DFT results

When CdNaO₂ (space group P4/mmm) is calculated with PBEsol, the density of states N(E) averaged over approximately EF ± 0.2 eV is 1.007 states/eV per atom, the average Fermi velocity is 1.916 10⁵ m/s, the modulus of rigidity (Hill average) is 42.64 GPa, the Hill-averaged Young's modulus is 112.2 GPa, the single-crystal elastic constant C11 is 148.8 GPa and the single-crystal elastic constant C12 is 103.9 GPa.
We ran PBE on HfTiV₂Si₄ (space group Pm) (+4.5% shear strain between [100] and [010]) and found that its density of states N(E) averaged over approximately EF ± 0.2 eV is 0.641 states/eV per atom.
When an ultrathin sheet of niobium(IV) selenide (+2.4% biaxial strain in its plane) is calculated with SCAN, the density of states N(E) averaged over approximately EF ± 0.2 eV is 0.952 states/eV per atom, the strain energy per atom is 15.05 meV per atom and the mean normal membrane stress (tension positive) is 2.823 N/m.
When NaYBi₆ (space group P4/mmm) (at 3 GPa) is calculated with LDA, the density of states N(E) averaged over approximately EF ± 0.2 eV is 0.462 states/eV per atom.
When argentic oxide (space group P4₂/mmc) is calculated with RPBE, the density of states N(E) averaged over approximately EF ± 0.2 eV is 0.437 states/eV per atom, the average Fermi velocity is 3.564 10⁵ m/s, the modulus of rigidity (Hill average) is 11.28 GPa, the Hill-averaged Young's modulus is 32.43 GPa, the single-crystal elastic constant C11 is 111.2 GPa and the single-crystal elastic constant C12 is 57.41 GPa.
We ran PBE on ScCd (space group Pm3̄m) (on the lattice of ScAg) and found that its density of states N(E) averaged over approximately EF ± 0.2 eV is 1.045 states/eV per atom, its average Fermi velocity is 3.287 10⁵ m/s, its modulus of rigidity (Hill average) is 39.43 GPa, its Hill-averaged Young's modulus is 104.5 GPa, its single-crystal elastic constant C11 is 119.0 GPa and its single-crystal elastic constant C12 is 89.70 GPa.
We ran PBEsol on Cu₂Ni₃Sn₂ (space group Cm) (+2.4% biaxial strain in the (100) plane) and found that its density of states N(E) averaged over approximately EF ± 0.2 eV is 0.633 states/eV per atom.
We ran LDA on lanthanum monoselenide (space group Fm3̄m) (on the lattice of LaTe) and found that its density of states N(E) averaged over approximately EF ± 0.2 eV is 0.881 states/eV per atom and its average Fermi velocity is 4.829 10⁵ m/s.
We ran PBE on HgSiBi2 (space group P3m1) (at 3 GPa) and found that its density of states N(E) averaged over approximately EF ± 0.2 eV is 0.501 states/eV per atom.
We ran LDA on L12 ScAl3 (space group Pm-3m) and found that its density of states N(E) averaged over approximately EF ± 0.2 eV is 0.316 states/eV per atom and its average Fermi velocity is 7.329 10⁵ m/s.
We ran PBE on Ca₂Al₃As₃ (space group P4mm) and found that its density of states N(E) averaged over approximately EF ± 0.2 eV is 0.245 states/eV per atom.
When an ultrathin sheet of WReSe₄ (+1.2% biaxial strain in its plane) is calculated with r2SCAN+rVV10, the density of states N(E) averaged over approximately EF ± 0.2 eV is 0.331 states/eV per atom.
When PtCo₃SiGe₃ (space group Pm) is calculated with vdW-DF2, the density of states N(E) averaged over approximately EF ± 0.2 eV is 0.537 states/eV per atom.
When ordered Hf₀.₅Ti₀.₅N (space group P4/mmm) is calculated with WC, the density of states N(E) averaged over approximately EF ± 0.2 eV is 0.393 states/eV per atom and the average Fermi velocity is 7.648 10⁵ m/s.
When an ultrathin sheet of Au₃Ga₃Se₄Te₂ is calculated with PBE, the density of states N(E) averaged over approximately EF ± 0.2 eV is 0.297 states/eV per atom.
When PtAgCuAl (space group Pmmm) (+1.2% uniaxial strain along [001]) is calculated with PBEsol, the density of states N(E) averaged over approximately EF ± 0.2 eV is 0.372 states/eV per atom.
We ran LDA on NaAg (space group Fd3̄m) (on the lattice of NaIn) and found that its density of states N(E) averaged over approximately EF ± 0.2 eV is 0.305 states/eV per atom and its average Fermi velocity is 9.039 10⁵ m/s.
When LuYZrTa (space group Pmm2) is calculated with r2SCAN, the density of states N(E) averaged over approximately EF ± 0.2 eV is 0.963 states/eV per atom and the average Fermi velocity is 2.617 10⁵ m/s.
When ordered CrSe₀.₅Te₀.₅ (space group P4mm) (on the lattice of Mn2SeTe) is calculated with rev-vdW-DF2, the density of states N(E) averaged over approximately EF ± 0.2 eV is 0.787 states/eV per atom, the average Fermi velocity is 2.212 10⁵ m/s, the spin polarisation near the Fermi level is 48.09 % and the max. atomic spin moment ms is 0.356 μ_B.
When MnFe₃ (space group P6̄m2) is calculated with PBE, the density of states N(E) averaged over approximately EF ± 0.2 eV is 1.146 states/eV per atom.
We ran PBE+D3(BJ) on 1T-tantalum(IV) telluride (space group P3̄m1) and found that its density of states N(E) averaged over approximately EF ± 0.2 eV is 0.581 states/eV per atom, its average Fermi velocity is 5.455 10⁵ m/s and its energy per atom referenced to the C2/m structure is 52.06 meV per atom.
We ran PBEsol on Co₂Ni₂Cu (space group R3m) and found that its density of states N(E) averaged over approximately EF ± 0.2 eV is 1.038 states/eV per atom, its spin polarisation near the Fermi level is -67.82 % and its max. atomic spin moment ms is 1.582 μ_B.
We ran PBEsol on ZrTiGeSi₃ (space group C2) (+2% biaxial strain in the (001) plane) and found that its density of states N(E) averaged over approximately EF ± 0.2 eV is 0.345 states/eV per atom.
We ran LDA on half-Heusler ErNiSb (space group F4̄3m) and found that its density of states N(E) averaged over approximately EF ± 0.2 eV is 3.989 states/eV per atom, its average Fermi velocity is 0.439 10⁵ m/s, its spin polarisation near the Fermi level is -93.59 % and its max. atomic spin moment ms is 2.579 μ_B.
When B2 cobalt monosilicide is calculated with LDA, the density of states N(E) averaged over approximately EF ± 0.2 eV is 0.966 states/eV per atom, the average Fermi velocity is 2.737 10⁵ m/s, the spin polarisation near the Fermi level is -26.07 % and the max. atomic spin moment ms is 0.185 μ_B.
We ran PBE on CrVO3 (space group R3c) (+3% shear strain between [1-100] and [11-20]) and found that its density of states N(E) averaged over approximately EF ± 0.2 eV is 0.499 states/eV per atom, its spin polarisation near the Fermi level is -100 %, its max. atomic spin moment ms is 2.102 μ_B, its strain energy per atom is 2.347 meV per atom and its shear stress is 2.532 GPa.
We ran PBEsol+SOC on AuCu3-type ScPd₃ and found that its density of states N(E) averaged over approximately EF ± 0.2 eV is 0.662 states/eV per atom and its average Fermi velocity is 3.611 10⁵ m/s.
We ran SCAN on tetragonal dimolybdenum nitride and found that its density of states N(E) averaged over approximately EF ± 0.2 eV is 0.623 states/eV per atom.
We ran AM05 on diamond cubic elemental tin and found that its density of states N(E) averaged over approximately EF ± 0.2 eV is 0.065 states/eV per atom.
We ran PBE on AgGaSeTe (space group Fmmm) (remark: doubtful) and found that its density of states N(E) averaged over approximately EF ± 0.2 eV is 0.035 states/eV per atom.
We ran PBEsol on Y₂MnCoO₆ (space group P6̄m2) (-2% biaxial strain in the (11-20) plane) (remark: not the ground state; doubtful: the cells may differ in a second way, such as a distortion that only some of them made, so their differences needn't come from the stated change) and found that its density of states N(E) averaged over approximately EF ± 0.2 eV is 0.306 states/eV per atom, its spin polarisation near the Fermi level is -62.34 %, its max. atomic spin moment ms is 3.024 μ_B, its strain energy per atom is 3.061 meV per atom and its average in-plane normal stress (+ tensile, − compressive) is -4.672 GPa.
When LaB6 (space group Pm-3m) (at 10 GPa) is calculated with PBE, the density of states N(E) averaged over approximately EF ± 0.2 eV is 0.121 states/eV per atom.